Computed values

When a (11-20) film of ScYN2 (about 8 Å thick, with Al for the outermost Sc) is calculated with hybrid DFT (HSE06), the calculated bandgap energy is 2.32 eV.